Cu4GaTe5 in Cm, neutral V(Te) (site 3 of 5), 30-atom supercell by DFT (LDA) -> density of states within about 0.4 eV of the Fermi level 0.573 states/eV per atom
LaNiO3 in R-3c, Pd substituting for Ni, 1 in 8 by GAM -> density of states within about 0.4 eV of the Fermi level 0.430 states/eV per atom
MgCdAgCu in F222 by RPA@r²SCAN (remark: doubtful: the cell and its end members may not have kept one structure) -> energy of mixing from MgAg2Cu and MgCd2Cu in the I4/mmm structure -23.13 meV/atom
TaWMo3 in Cm by DFT-r2SCAN -> shortest distance between two atoms 2.718 Å
CsNdS2(11-20) slab in R-3m, 6.3 Å thick layer by r²SCAN+SOC -> magnetic moment 0.7 μB per atom
La2Ir5Ni5 in Pmmm, Ag(Ir) (next to 4 Ir and 4 Ni), doped with 10% silver by r²SCAN-L -> density of states within about 0.4 eV of the Fermi level 0.968 states/eV per atom
SrNi2F6 in P-31m by DFT-r2SCAN -> volume 14 Å³ per atom
K2CdGeSe4 in I-4 by PET-OMat-S (machine-learned potential) (remark: without LO-TO splitting) -> highest zone-center phonon 257 cm⁻¹
FeCoPtNi in R3m, (11-20) surface, 6.5 Å film by DFT-PBEsol -> surface energy 2.3 J/m²
TaAu5(100) slab in C2/m, 6.0 Å thick layer by DFT-r2SCAN -> work function 4.4 eV
HfZrSe2Te2 in Pm, neutral Se(Te) (site 1 of 4), 24-atom supercell by r²SCAN+D3(BJ) -> density of states within about 0.4 eV of the Fermi level 0.145 states/eV per atom
VCr2Mn3 in P4/mmm by DFT-r2SCAN (remark: doubtful: the cells may be in different spin or electronic states, so their differences needn't come from the stated change) -> density of states within about 0.4 eV of the Fermi level 1.188 states/eV per atom